Calculated properties

When TaW3 (Fm-3m) is calculated with r2SCAN meta-GGA, the Eliashberg coupling constant λ is 0.20, the percentage of the electron-phonon coupling constant λ from the three lowest branches is 30 %, the critical temperature for superconductivity is 0.00 K, the anisotropic superconducting transition temperature is 0.00 K, the phonon-enhanced Sommerfeld coefficient is 4.4 mJ/(K² mol of formula units) and the total DOS at the Fermi level (both spins) is 0.39 per eV per atom.
We ran r2SCAN meta-GGA on Co2AlSi2 (P-3m1, no. 164) and found that its Eliashberg coupling constant λ is 0.16, its percentage of the electron-phonon coupling constant λ from the three lowest branches is 23 %, its critical temperature for superconductivity is 0.00 K, its anisotropic superconducting transition temperature is 0.00 K, its phonon-enhanced Sommerfeld coefficient is 3.9 mJ/(K² mol of formula units) and its total DOS at the Fermi level (both spins) is 0.28 per eV per atom.
We ran r2SCAN meta-GGA on YPt2B2C (I4/mmm) and found that its Eliashberg coupling constant λ is 1.29, its percentage of the electron-phonon coupling constant λ from the three lowest branches is 39 %, its critical temperature for superconductivity is 19 K, its anisotropic superconducting transition temperature is 21 K, its T_c^McMillan is 19 K and its Allen–Dynes T_c is 21 K. Experimentally, it has a superconducting temperature of 10 K (LuNi2B2C type).
We ran r2SCAN meta-GGA on BaIn4 (I4/mmm, no. 139) and found that its Eliashberg coupling constant λ is 0.31, its percentage of the electron-phonon coupling constant λ from the three lowest branches is 43 %, its critical temperature for superconductivity is 0.00 K, its anisotropic superconducting transition temperature is 0.00 K, its phonon-enhanced Sommerfeld coefficient is 3.2 mJ/(K² mol of formula units) and its total DOS at the Fermi level (both spins) is 0.20 per eV per atom.
We ran r2SCAN meta-GGA on YNi6Ge4 (P-6m2, no. 187) and found that its Eliashberg coupling constant λ is 0.33, its percentage of the electron-phonon coupling constant λ from the three lowest branches is 25 %, its critical temperature for superconductivity is 0.00 K, its anisotropic superconducting transition temperature is 0.00 K, its phonon-enhanced Sommerfeld coefficient is 21 mJ/(K² mol of formula units) and its total DOS at the Fermi level (both spins) is 0.61 per eV per atom.
We ran PBEsol + SOC on Hf2Nb2Zn (I4/mmm, no. 139) and found that its Eliashberg coupling constant λ is 0.81, its percentage of the electron-phonon coupling constant λ from the three lowest branches is 31 %, its critical temperature for superconductivity is 5.9 K, its anisotropic superconducting transition temperature is 6.4 K, its T_c^McMillan is 6.2 K and its Allen–Dynes T_c is 6.5 K.
When L21 Cu2TiIn is calculated with r2SCAN meta-GGA, the Eliashberg coupling constant λ is 0.28, the percentage of the electron-phonon coupling constant λ from the three lowest branches is 46 %, the critical temperature for superconductivity is 0.00 K, the anisotropic superconducting transition temperature is 0.00 K, the phonon-enhanced Sommerfeld coefficient is 5.5 mJ/(K² mol of formula units) and the total DOS at the Fermi level (both spins) is 0.46 per eV per atom.
We ran r2SCAN meta-GGA on B2 RuAl (Pm-3m) and found that its Eliashberg coupling constant λ is 0.38, its percentage of the electron-phonon coupling constant λ from the three lowest branches is 86 %, its critical temperature for superconductivity is 0.25 K, its anisotropic superconducting transition temperature is 0.34 K, its T_c^McMillan is 0.28 K and its Allen–Dynes T_c is 0.28 K.
When SrPt2 (Fd-3m, no. 227) is calculated with r2SCAN meta-GGA, the Eliashberg coupling constant λ is 0.54, the percentage of the electron-phonon coupling constant λ from the three lowest branches is 28 %, the critical temperature for superconductivity is 1.2 K, the anisotropic superconducting transition temperature is 1.5 K, the T_c^McMillan is 1.3 K and the Allen–Dynes T_c is 1.3 K. When it is measured, the superconducting temperature is 0.7 K (C15).
When Ba2BiSb2 (Immm, no. 71) is calculated with PBEsol + SOC, the Eliashberg coupling constant λ is 0.83, the percentage of the electron-phonon coupling constant λ from the three lowest branches is 38 %, the critical temperature for superconductivity is 3.2 K, the anisotropic superconducting transition temperature is 3.5 K, the T_c^McMillan is 3.4 K and the Allen–Dynes T_c is 3.5 K.
We ran r2SCAN meta-GGA on MgZn2-type ScRe2 and found that its Eliashberg coupling constant λ is 0.62, its percentage of the electron-phonon coupling constant λ from the three lowest branches is 10 %, its critical temperature for superconductivity is 3.2 K, its anisotropic superconducting transition temperature is 3.7 K, its T_c^McMillan is 3.4 K and its Allen–Dynes T_c is 3.5 K. Experimentally, it has a superconducting temperature of 4.2 K (MgZn2 type).
When Mg3PdAg2 (P4/mmm, no. 123) is calculated with r2SCAN meta-GGA, the Eliashberg coupling constant λ is 0.23, the percentage of the electron-phonon coupling constant λ from the three lowest branches is 31 %, the critical temperature for superconductivity is 0.00 K, the anisotropic superconducting transition temperature is 0.00 K, the phonon-enhanced Sommerfeld coefficient is 5.3 mJ/(K² mol of formula units) and the total DOS at the Fermi level (both spins) is 0.30 per eV per atom.
We ran PBEsol + SOC on MgPdPt4Sb (P4/mmm, no. 123) and found that its Eliashberg coupling constant λ is 0.21, its percentage of the electron-phonon coupling constant λ from the three lowest branches is 32 %, its critical temperature for superconductivity is 0.00 K, its anisotropic superconducting transition temperature is 0.00 K, its phonon-enhanced Sommerfeld coefficient is 7.7 mJ/(K² mol of formula units) and its total DOS at the Fermi level (both spins) is 0.38 per eV per atom.
We ran DFT (PBEsol) on Ni5Pt3 (P4/mmm, no. 123) and found that its electron-phonon coupling strength in the minority spin channel is 0.48 and its transport EPC parameter in the minority spin channel is 0.56.
When WRu3 (P-6m2, no. 187) is calculated with r2SCAN meta-GGA, the Eliashberg coupling constant λ is 0.82, the percentage of the electron-phonon coupling constant λ from the three lowest branches is 38 %, the critical temperature for superconductivity is 8.0 K, the anisotropic superconducting transition temperature is 8.2 K, the T_c^McMillan is 8.3 K and the Allen–Dynes T_c is 8.6 K.
We ran DFT (PBEsol) on PuTe2 (P4/nmm, no. 129) and found that its electron-phonon coupling strength in the minority spin channel is 0.38 and its transport EPC parameter in the minority spin channel is 0.55.